| crystal | space group | theory | remark | K_0 [GPa] |
|---|---|---|---|---|
| triclinic TiMo2W3PtAl | P1 | EAM (force field) | - | 256 |
| tetragonal CaPbTe2 | P4/mmm | r2SCAN | - | 41 |
| tetragonal Zr2TaSi2 | P4/mbm | PET-OMat-S (machine-learned potential) | - | 153 |
| tetragonal ordered CdS0.8Se0.2 | I-4 | SevenNet-0+D3(BJ) (machine-learned potential) | - | 56 |
| cubic cesium sodium yttrium chloride | Fm-3m | LDA | - | 28 |
| Ca2LaInSeS3 | Pm | r2SCAN | - | 50 |
| hexagonal YPtSn | P-62m | PBEsol | - | 122 |
| orthorhombic Fe3Co3Pt2 | Fmmm | PBEsol | - | 206 |
| orthorhombic TiRu3Al2 | Cmmm | PET-MAD-S 1.6 (machine-learned potential) | - | 193 |
| orthorhombic FeAg5PdCu2 | Fmm2 | EAM (force field) | - | 118 |
| orthorhombic K4Li2AsSb | Amm2 | PET-OMat-S (machine-learned potential) | - | 15 |
| tetragonal TiTa2Ru5Al2 | P4/mmm | SevenNet-0 (machine-learned potential) | - | 230 |
| monoclinic Ga6PAs5 | C2 | PET-OMat-S (machine-learned potential) | - | 62 |
| Y2RhAl4Ge2 | I4/mmm | PBEsol | - | 98 |
| triclinic Ba4Au3 | P-1 | PBEsol | doubtful: it relaxed to a cell whose proportions differ from the given one's by over 8% | 21 |
| In8SeS3 | Cm | PBEsol | - | 42 |